DFT-r2SCAN gives a (101)-oriented surface of Zr2O [Pnnm] a specific surface energy of 1.82 J/m^2.